Q: What does rev-vdW-DF2//r2SCAN+rVV10 give for the reaction HfCl4 → HfCl3* + Cl* at a full inhibitor layer of N,N-dimethylaniline (bound by PhNMe2 → C8H10N* + ½ H2; 1.9 per nm²) on clean ruthenium (0001) surface (supercell area of 1.57 nm²) (remark: not checked against measurements; the inhibitors move aside, over an unknown barrier)?
A: The adsorbed-product state energy with respect to the isolated reactants is 0.25 eV.

Q: What does scalar-relativistic Hartree-Fock give for an isolated pair of neutral Ni and Re atoms (lowest electronic state found, head-on collision, by centre-of-mass energy) (remark: not checked against measurements)?
A: The closest-approach distance at 300 eV is 0.857 angstrom, the closest-approach distance at 1000 eV is 0.648 angstrom and the closest-approach distance at 3000 eV is 0.4734 angstrom.

Q: What does r2SCAN ΔSCF give for the carbon-gallium pair (CSi–GaSi) in alpha-quartz SiO2 (charge -1, atom: Ga with 4 O at 1.81 to 1.85 Å, part of the defect) (remark: such values missed their lab check, which had only other elements)?
A: The Ga 2p core-level shift with respect to Ga_Si in the -1 charge state is 0.33 eV, the Ga 2p initial-state CLS vs. Ga_Si (q = -1) is 0.35 eV and the final-state contribution to the Ga 2p core-level shift relative to Ga on the Si site in charge state -1 is -0.02 eV.

Q: What does r2SCAN+rVV10 give for Be-doped wurtzite Zn0.67Mg0.33O with Be on 16.7% of cation sites (no applied stress, one SQS realization with cell contents Zn24Mg16Be8O48) (remark: this method missed its lab check)?
A: The high-frequency relative permittivity ε∞ perpendicular to c is 3.47 and the optical dielectric constant along the c-axis is 3.54.

Q: What does DD-PBE0 on HSE06 geometries give for Cd on Si's site in diamond cubic Si (Fd-3m) (charge 0, spin 1, about C3v symmetry, nucleus: Si with 4 Si at 2.36 Å, 5.84 Å from the atom with the most spin, mean of 6 alike) (remark: the ground state is unsure)?
A: The net spin within the atom's Voronoi cell is 0.016 electrons.

Q: What does scalar-relativistic r2SCAN give for the isolated neutral Be–Ca diatomic system (lowest-energy spin-unrestricted solution found)?
A: The number of spin-up minus spin-down electrons with the atoms 1.3 Å apart is 2, the number of spin-up minus spin-down electrons with the atoms 1.4 Å apart is 2, the number of spin-up minus spin-down electrons with the atoms 1.6 Å apart is 2, the number of spin-up minus spin-down electrons with the atoms 1.8 Å apart is 2, the number of spin-up minus spin-down electrons with the atoms 2 Å apart is 2 and the number of spin-up minus spin-down electrons with the atoms 2.2 Å apart is 2.

Task: estimate the PBEsol + Landauer transport result for the all-(111) fcc Cu/rock-salt TaN/fcc Cu junction with 3 atomic planes of Ta-terminated TaN (bottom/middle/top, surface cell ratio 13:9:13, ε_max = 1.5%, in-plane rotation of close-packed rows between adjacent crystals 14° (lower interface), 14° (upper interface), twin-related leads) (remark: the same calculation in r2SCAN missed its lab check on sharp joins of pure metals; an idealized interface).
Answer: area-specific resistance 1.00 fΩ m², electron reflection coefficient R (mean) 52.7 % and Landauer conductance per unit area 0.5259 ×10¹⁵ S/m²

Task: estimate the r2SCAN-D4//ωB97X-D3(BJ) result for the gas-phase dissociative electron attachment e⁻ + Mo(allyl)(CO) → Mo(allyl)⁻ + CO (remark: not checked against measurements; a ground state's spin is unsure).
Answer: Eth (thermochemical, 0 K) 1.18 eV

Task: estimate the LAK on r2SCAN geometries result for an H atom (neighbours Ga at 1.59 Å (which has 3 O), In at 2.33 Å (5 O); nearest O at 2.60 and 2.71 Å) at an O vacancy holding one H (charge +1; as H on metal; the missing O was bonded to 2 In and 1 Ga; nearest metals Ga at 1.8 Å, In at 2.3 Å, In at 2.4 Å, Ga at 3.3 Å and Zn at 3.4 Å) in underdense amorphous InGaZnO4 of density 4.75 g/cm³ (remark: such values missed their lab check, which had only other elements; a learned potential made the glass).
Answer: ²H quadrupole coupling C_Q (eQV_zz/h) 0.082 MHz and electric-field-gradient (EFG) asymmetry η 0.03

Task: estimate the ωB97M-V//ωB97X-D3(BJ) result for the gas-phase dissociative electron attachment e⁻ + SiMeEt → SiMe + C2H5⁻ (remark: not checked against measurements).
Answer: Eth (thermochemical, 0 K) 3.29 eV

Q: What does HISS give for ruthenium in an interstitial position (Ru_i) in m-HfO2 (M_tot = 1 μ_B at q = +1, M_tot = 0 μ_B at q = 0) (remark: the host also self-traps holes; such values missed their lab check)?
A: The emission bandwidth at 0 K for hole capture by a center of charge 0 is 0.49 eV.

Q: What does HSE06 hybrid DFT give for Li on Zr's site in monoclinic ZrO2 (P21/c) (in its lowest form at each charge) (remark: not checked against measurements)?
A: The min eig(Pij), elastic dipole tensor, q = -3, EF − E_VBM = 0 (positive for expansion) is -1.8 eV, the elastic dipole tensor, middle principal component, q = -3, EF at VBM, positive if the defect expands the lattice is 3.0 eV and the highest principal component of the elastic dipole tensor, P_max (charge state -3, Fermi level at the valence band maximum, positive for expansion of the host) is 13.7 eV.

Task: estimate the harmonic transition-state theory on r2SCAN+rVV10//rev-vdW-DF2 result for the reaction SiHI* → SiI* + H* on Co/Si-terminated CoSi(100) (remark: the same calculation in rev-vdW-DF2 missed its lab check on barriers; the slab's lower magnetic state isn't used).
Answer: 300 °C reverse rate constant per site at unit coverages, log10(k/s⁻¹) 12.5

Q: What does CCSD(T)//ωB97X-D3(BJ) give for the gas-phase dissociative ionization e⁻ + MoHF → MoF⁺ + H + 2 e⁻ (remark: not checked against measurements)?
A: The Eth (thermochemical, 0 K) is 10.57 eV.

Q: What does HSE06 hybrid DFT give for intact Al–O bond near the amorphous Al2O3/amorphous InGaZn4O7 interface (2.9 Å into the amorphous Al2O3 from interface 1, total charge 0, reaction: Al-O + H2O → Al-OH + H-O) (remark: one path at one site in one model; the bonds that change differ from those named; more than one step, with one saddle converged; not checked against measurements)?
A: The TS energy referenced to the separated reactants, neutral site and gas-phase H2O is 1.69 eV.

Q: What does DFT (PBEsol) give for FE o-phase HfO2 (Pca2_1) containing clusters of adjacent substitutional Al atoms (12.5% of cations) and compensating O vacancies (3.12% of O sites) (zero stress, Hf28Al4O62 supercell, lowest-energy unconstrained polarization switching path found for 32 formula units) (remark: not checked against measurements)?
A: The ferroelectric switching barrier is 46.5 meV per formula unit.

Q: What does r2SCAN meta-GGA give for an In atom (bonded to 5 O at 2.05 to 2.28 Å) in amorphous mixed oxide of indium, gallium and zinc in the atomic proportions 2:3:1 (undefected host, quenched structure no. 2) (remark: such values missed their lab check, which had only other elements; a learned potential made the glass)?
A: The ¹¹⁵In quadrupolar coupling constant C_Q is -205 MHz and the electric-field-gradient (EFG) asymmetry η is 0.66.

Task: estimate the ωB97X-D3(BJ) result for gaseous Pt(CO)4⁺ (doublet, cation of: tetracarbonylplatinum).
Answer: ZPVE 0.849 eV

Task: estimate the HSE06 on r2SCAN+rVV10 geometries result for Zr-doped SrTiO3 perovskite (1 Zr replacing Ti per 4 f.u.) ((001) film coherently strained to LaNiO3, space group P4) (remark: not checked against measurements; for one orientation of the dopants).
Answer: computed energy gap 3.8 eV

Q: What does r2SCAN meta-GGA give for a suspended (100)-oriented film, 0.77 nm in thickness, of Ir (Fm-3m) (thickness: 4 atomic layers, top-side adsorbate: ordered O at 6.7 atoms/nm², temperature: 300 K, transport direction: [001]) (remark: not checked against measurements)?
A: The ballistic-limit G/W (chemical potential shift Δμ = -0.2 eV) is 15.4 G₀/nm, the ballistic-limit G/W (chemical potential shift Δμ = -0.1 eV) is 15.1 G₀/nm, the ballistic-limit G/W (chemical potential shift Δμ = +0.1 eV) is 13.9 G₀/nm and the ballistic-limit G/W (chemical potential shift Δμ = +0.2 eV) is 13.8 G₀/nm.

Task: estimate the HSE06 (relaxed in HSE06) result for the N-for-O substitution in amorphous In-Zn oxide with 1 In to every 1 Zn (site: O, original neighbors: Zn 1.93 Å, Zn 1.95 Å, In 2.05 Å, Zn 2.18 Å) (remark: a learned potential made the glass; not checked against measurements, and a related check on crystals missed; one site in one model).
Answer: incorporation energy of ½N2 into the O vacancy (initial charge 0, final charge -1, Fermi energy at the CBM, negative if exothermic) 1.43 eV and incorporation energy of ½N2 into the O vacancy (initial charge +2, final charge -1, Fermi energy at the CBM, negative if exothermic) 1.78 eV

Q: What does harmonic transition-state theory on RPBE//rev-vdW-DF2 give for CH2NH2* ⟶ CH2NH* + H* at the Ni-terminated (100) facet of δ-phase Ni2Si (lattice constants b < a < c)?
A: The base-10 logarithm of the forward reaction rate constant in s⁻¹ at 200 °C is 4.7, the base-10 logarithm of the forward reaction rate constant in s⁻¹ at 300 °C is 6.4, the base-10 logarithm of the forward reaction rate constant in s⁻¹ at 400 °C is 7.5 and the 300 °C reverse rate constant per site at unit coverages, log10(k/s⁻¹) is 7.0.

Q: What does detailed balance with unit sticking on r2SCAN+rVV10//rev-vdW-DF2 give for CH3C(CH2)CH3 adsorbed on Si-terminated Mo5Si3(110) (remark: the same calculation in rev-vdW-DF2 missed its lab check on binding energies)?
A: The base-10 logarithm of the desorption rate constant in s⁻¹ at 200 °C is 2.5, the base-10 logarithm of the desorption rate constant in s⁻¹ at 300 °C is 5.1 and the base-10 logarithm of the desorption rate constant in s⁻¹ at 400 °C is 7.0.

Task: estimate the rev-vdW-DF2//r2SCAN+rVV10 result for the reaction SiH2Cl2(g) → SiHCl2* + H* (dissociative adsorption) at the two atoms of one dimer (bare Ge and bare Ge) on 2×1 reconstruction of the clean Si(001) surface (surface supercell of 2.36 nm²) (remark: r2SCAN+rVV10 missed its lab check on barriers).
Answer: activation energy with respect to the adsorbed reactant 0.63 eV, transition-state energy relative to the separated reactants 0.20 eV, barrier for the reverse reaction 1.64 eV and energetic span δE, max(Ej − Ei) with state j after state i 0.63 eV

Task: estimate the rev-vdW-DF2 result for the surface reaction Si3H8* + Br* → SiH3SiH2SiH2* + HBr* on the Si-terminated (112) surface of tetragonal WSi2.
Answer: transition-state Si–H bond length for the bond being broken 1.80 angstrom, H-Br bond length in the transition state (forming bond) 1.86 angstrom, magnitude of the TS imaginary frequency with the slab atoms held fixed 629 1/cm, transition-state net Bader charge of the adsorbate -0.37 e and zero-point energy correction to the forward activation energy -0.10 eV

Q: What does LDA on r2SCAN+rVV10 geometries give for V_O at the 180° (010) DW in polar o-phase Hf0.5Zr0.5O2 (Pca2_1) (wall propagation by O passage through the cation plane, tetragonal mode flipped with zero polar-layer shift (local Pbca stacking), (001)-layered cations, defect charge 0, 4-fold O site at (0.25, 0.25, 0.25) of the nonpolar prototype cell, areal defect density 1/(53 Å²)) (remark: not checked against measurements)?
A: The activation energy of the single wall step that crosses the defect, taken in the easier direction is 0.802 eV, the activation energy for the domain wall to step through the defect (harder direction) is 0.804 eV, the overall DW propagation barrier across the defect site (easier direction) is 0.804 eV, the overall barrier to wall passage through the defect, higher-barrier direction is 0.805 eV and the energy barrier for moving the defect-free domain wall over the same wall area is 0.766 eV.

Task: estimate the ωB97X-D3(BJ) result for gaseous Mg(CF3)2⁺ (doublet, rearranged, cation of: bis(trifluoromethyl)magnesium).
Answer: ZPVE 0.702 eV

Q: What does r2SCAN+rVV10//rev-vdW-DF2 give for the reaction SiH* → H* + Si* on Rh(211) precovered with 20.6 Si per nm² (1.07 nm² cell) (remark: the same calculation in rev-vdW-DF2 missed its lab check on clean surfaces' barriers; the surface itself rearranges; the layer rearranges into a lower form than its reference; the layer has a lower arrangement that the search missed; the barrier may be too high, as the path starts above the reactants' lowest state; counts from the reactant's rearranged layer; the top may be too high, as its layer is in a higher form than the reactant's; a lower path, on which other bonds change too, may exist; the slab's lower magnetic state isn't used)?
A: The energy barrier for the surface reaction from the adsorbed initial state is 1.10 eV.

Q: What does transition-state theory on HSE06-D3(BJ)//r2SCAN+rVV10 give for methanethiol adsorbed on amorphous Al2O3 with 7.2 OH per nm² (1.11 nm² cell) (remark: not checked against measurements; one patch of a glass that a learned potential made; the slab has a lower form)?
A: The activation energy of non-dissociative desorption at 250 °C (Arrhenius) is 0.71 eV, the log10 of the rate coefficient for molecular desorption in s⁻¹ at 150 °C is 8.2, the log10 of the rate coefficient for molecular desorption in s⁻¹ at 250 °C is 9.8, the log10 of the rate coefficient for molecular desorption in s⁻¹ at 350 °C is 10.9 and the log10 of the rate coefficient for molecular desorption in s⁻¹ at 450 °C is 11.7.

Q: What does HSE06-D3(BJ)//r2SCAN+rVV10 give for the etch step CH3F(g) → CH3 (on 1 N) + F (on 1 Ga) (CH3F breaking its C-F bond) on bare GaN(10-10) (0.99 nm² cell) (remark: not checked against measurements)?
A: The energy change on adsorption of the intact reactant (negative if bound) is -0.58 eV and the reaction energy ΔEr (product relative to isolated reactants) is -2.89 eV.

Task: estimate the r2SCAN meta-GGA result for a regular Ga-O bond near the interface of amorphous Al2O3 on β-Ga2O3(-201) (1.8 Å into the β-Ga2O3 from interface 1, total charge 0, reaction: Ga-O + H2 → Ga-H + H-O) (remark: one path at one site in one model; an end point may not be fully relaxed; the products have a lower arrangement; not checked against measurements).
Answer: EFS relative to neutral site + H2(g) 3.11 eV

Task: estimate the r2SCAN with HSE06 band edges result for zinc substituting for titanium (ZnTi) in tetragonal perovskite TiPbO3 (remark: a further charge may be stable).
Answer: highest stable charge q 0.00 e and lowest value of q among the stable charge states -2 e